Simulation summary

We ran r²SCAN+rVV10 on a slab model of the monoclinic Hf0.5Zr0.5O2 (011) surface (P21/c, free-standing, 8 cation layers) (Hf and Zr in alternate planes, with 1 × (O replaced by 2 Cl) on each face per 38 Å² cell) (remark: not checked against measurements) and found that its CN_eff (cation layer 1 from the higher-E_vac side) is 5.7, its CN_eff (cation layer 2 from the higher-E_vac side) is 6.4, its CN_eff (cation layer 3 from the higher-E_vac side) is 6.8, its CN_eff (cation layer 4 from the higher-E_vac side) is 6.7, its CN_eff (cation layer 5 from the higher-E_vac side) is 6.7 and its CN_eff (cation layer 6 from the higher-E_vac side) is 6.7.
We ran r²SCAN+rVV10 on a slab model of the orthorhombic Pca21 ZrO2 (101) surface (free-standing, 8 cation layers) (polar axis c, with 1 × (O added as a peroxide) on each face per 37 Å² cell) (remark: not checked against measurements; it may have no barrier to the lower form; only metastable) and found that its effective coordination number (ECoN) of cation layer 1 from the positive polar face is 5.3, its effective coordination number (ECoN) of cation layer 2 from the positive polar face is 6.1, its effective coordination number (ECoN) of cation layer 3 from the positive polar face is 6.4, its effective coordination number (ECoN) of cation layer 4 from the positive polar face is 6.2, its effective coordination number (ECoN) of cation layer 5 from the positive polar face is 6.2 and its effective coordination number (ECoN) of cation layer 6 from the positive polar face is 6.3.
We ran r²SCAN+rVV10 on a free-standing (101) film of 6 cation layers cut from rutile (P42/mnm) GeO2 (in-plane lattice relaxed, with areas as cut, bare) (remark: not checked against measurements) and found that its cation layer 1 effective coordination number (layers numbered from the surface, mean of top and bottom) is 4.6, its cation layer 2 effective coordination number (layers numbered from the surface, mean of top and bottom) is 6.0 and its cation layer 3 effective coordination number (layers numbered from the surface, mean of top and bottom) is 6.0.